Calculated properties

Compound; Case; Method; Remark; Average segregation energy per solute atom (reference: most stable site in bulk Mo, negative if bound) [eV]
O at the asymmetric 35.4° grain boundary (1 -4 1)/(-11 -4 5) (Σ27) in bcc Mo; putative ground state, 1.58 solutes/nm²; r2SCAN meta-GGA; "not checked against measurements; the solute changed the boundary's structure"; -2.63